Computed values

YAG (Y3Al5O12) in Ia-3d, C on O's site; DD-RSH-CAM (remark: the host's gap may be too wide); E(+4/+2) - E_VBM: 4.01 eV; E_CBM - E(+4/+2): 4.07 eV; E(+2/+1) - E_VBM: 4.20 eV; E_CBM - E(+2/+1): 3.89 eV; E(-1/-2) - E_VBM: 6.24 eV; E_CBM - E(-1/-2): 1.85 eV
interstitially incorporated Cu in amorphous Nb₂O₅, mean of per-cell minimum-energy sites; DD-PBE0 on r2SCAN geometries (remark: not checked against measurements; a learned potential made the glass); E(+2/+1) - E_VBM: 2.86 eV
an adatom of K on free-standing monolayer InSe; r2SCAN+rVV10 (remark: depends on the cell's size; such values missed their lab check); E(0/-1) - E_VBM: 2.67 eV; E_CBM - E(0/-1): -0.60 eV; ε(0/-1) vs. vacuum: -3.60 eV
one Ti adatom on unsupported pentagonal single-layer PdS₂; r2SCAN+rVV10 (remark: an unsure charge correction; such values missed their lab check); E(-1/-2) - E_VBM: 2.19 eV; E_CBM - E(-1/-2): -0.75 eV; ε(-1/-2) vs. vacuum: -3.57 eV
monoclinic HfO₂ in P2₁/c, no. 14, O vacancy defect (Vac(O)), oxygen site having 3 hafnium neighbours, mean distance 2.08 Å, excess of spin-up over spin-down worth 1 μB at charge +1 and 0 μB at charge 0, charge 0 relaxed to a metastable form; HISS (remark: this method missed its lab check); E(+1/0) - E_VBM: 4.76 eV; E_CBM - E(+1/0): 1.82 eV
β-Si₃N₄, Zn substituting for Si (Zn(Si)), spin state with total moment 2 μB for defect charge 0 and 1 μB for defect charge -1; HISS (remark: this method missed its lab check); E(0/-1) - E_VBM: 1.09 eV; E_CBM - E(0/-1): 5.53 eV
2H-MoS₂ in P6₃/mmc, no. 194, B in an interstitial position (Bᵢ); r2SCAN+rVV10 with HSE06 band edges (remark: a lower state may be missing; a charge may not be stable); E(+3/+2) - E_VBM: 0.12 eV; E_CBM - E(+3/+2): 1.36 eV; E(+2/+1) - E_VBM: 0.13 eV; E_CBM - E(+2/+1): 1.35 eV; E(-1/-2) - E_VBM: 1.43 eV; E_CBM - E(-1/-2): 0.05 eV
N occupying the oxygen site in underdense a-InGaZnO₄ (ρ = 5.53 g cm⁻³), O site with d(O–Zn) = 1.98 Å and d(O–In) = 2.15, 2.40, 2.40 Å in the defect-free cell; r²SCAN (remark: a learned potential made the glass; not checked against measurements, and a related check on crystals missed; one site in one model); E(+1/-1) - E_VBM: 1.12 eV
rutile TiO₂ in P4₂/mnm, no. 136, Cl in an interstitial position (Clᵢ); DD-RSH-CAM (remark: a lower state may be missing; the guest may have taken a host atom's site; this method missed its lab check); E(+1/-1) - E_VBM: 2.45 eV; E_CBM - E(+1/-1): 1.63 eV
GaSb, W in an interstitial position (Wᵢ); DD-RSH-CAM (remark: an unsure finite-size correction; a lower state may be missing; spin-orbit coupling matters here, and is left out; less sure for a partly filled d or f shell; this method missed its lab check); E(+1/0) - E_VBM: 0.53 eV; E_CBM - E(+1/0): 0.48 eV
Mg on Sn's site in free-standing monolayer 1T-SnSe2; dielectric-dependent range-separated hybrid r2SCAN (remark: one charge is never the lowest in HSE06 (negative U); such values missed their lab check); E(+2/+1) - E_VBM: 0.56 eV; E_CBM - E(+2/+1): 1.81 eV; ε(+2/+1) vs. vacuum: -6.49 eV; E(+1/0) - E_VBM: 0.55 eV; E_CBM - E(+1/0): 1.81 eV; ε(+1/0) vs. vacuum: -6.49 eV
pair of adjacent S vacancies in the same plane of a freestanding puckered GeS monolayer; HSE06 (remark: the same atoms are lower as another defect; such values missed their lab check); E(+1/0) - E_VBM: 0.82 eV; E_CBM - E(+1/0): 1.64 eV; ε(+1/0) vs. vacuum: -4.77 eV; E(0/-1) - E_VBM: 1.92 eV; E_CBM - E(0/-1): 0.54 eV; ε(0/-1) vs. vacuum: -3.67 eV